Calculated properties

Q: What does DD-PBE0 give for oxygen interstitial in a-InGaZnO4 (where the defect of charge 0 is a peroxide species, first O coordinated to Ga at 1.91 Å and In at 2.63 Å, second to In at 2.17 and 2.24 Å, E_F at the bottom of the conduction band, with respect to 1/2 O2) (remark: a learned potential made the glass; not checked against measurements, and a related check on crystals missed; one site in one model; includes a lasting rearrangement of the glass)?
A: The defect formation energy, q = -2 is -2.17 eV.

Task: estimate the TASK on r2SCAN geometries result for GaAs (space group F-43m) doped with 3.4×10²⁰ cm⁻³ C occupying 1.56% of the Ga sublattice (periodic charge-neutral doping, pristine r2SCAN lattice constants, SOC not included) (remark: not checked against measurements; the conduction band edge is ill-defined).
Answer: doping-induced shift of the lowest level of the split conduction band edge -0.832 eV, CB-edge spectral weight in the lowest split level 20 %, doping-induced shift of the second-lowest level of the split conduction band edge 0.101 eV and unfolding weight of the second CBM sublevel in order of increasing energy 74 %

Q: What does r2SCAN ΔSCF give for a pair made of a Nb-on-Sn substitution and a Zn-on-Sn substitution in rutile stannic oxide (charge -1, atom: Zn with 6 O at 2.04 to 2.32 Å, part of the defect) (remark: such values missed their lab check, which had only other elements)?
A: The Zn 2p binding energy minus that of zinc substituting for tin in charge state -2 is 0.95 eV, the initial-state Zn 2p binding-energy shift with respect to the Zn_Sn defect with charge -2 is 0.98 eV and the final-state relaxation contribution to the Zn 2p BE shift (reference: Zn on the Sn sublattice at charge -2) is -0.03 eV.

Task: estimate the B2GP-PLYP-D3(BJ)//ωB97X-D3(BJ) result for the gas-phase ion-pair formation e⁻ + ZnCl2(thf) → ZnCl2⁻ + THF⁺ + e⁻ (thf: tetrahydrofuran) (remark: not checked against measurements).
Answer: 0 K thermochemical threshold energy 9.08 eV

Task: estimate the ωB97X-D3(BJ) result for gaseous ZrCpH2⁻ (triplet, anion of: (cyclopentadienyl)dihydridozirconium).
Answer: Hirshfeld atomic spin population of each lone hydrogen atom on the central zirconium 0.02

Task: estimate the r2SCAN meta-GGA result for Si [Fd-3m] (in shear on (111) along [-1-12], other stresses relaxed).
Answer: shear stress (true) at 21% applied shear strain 13.2 GPa

Q: What does r2SCAN meta-GGA give for an In atom (bonded to 6 O; 3.19 Å from the defect) at an O vacancy holding one H (charge +1; as H on metal; the missing O was bonded to 1 In and 3 Zn; nearest metals Zn at 2.0 Å, Zn at 2.1 Å, Zn at 2.4 Å, In at 2.5 Å and In at 3.0 Å) in amorphous In-Ga-Zn oxide (In:Ga:Zn = 3:1:1) (remark: not checked against measurements; a learned potential made the glass; without the cell's charged background, about 0.2 eV higher per unit of positive charge; with the core hole its sign may differ)?
A: The In 1s XPS binding energy shift (initial-state approximation) referenced to the mean of all In sites in the defect-free film is 0.17 eV and the initial-state ΔBE(In 1s) vs. the same atom without the defect is 0.01 eV.

Task: estimate the scalar-relativistic r2SCAN result for an isolated pair of neutral V and Xe atoms (lowest electronic state found).
Answer: E(HOMO) at a distance of 0.3 Å -6.01 eV, E(HOMO) at a distance of 0.35 Å -3.29 eV, E(HOMO) at a distance of 0.4 Å -4.85 eV, E(HOMO) at a distance of 0.45 Å -5.77 eV, E(HOMO) at a distance of 0.5 Å -5.02 eV and E(HOMO) at a distance of 0.6 Å -4.30 eV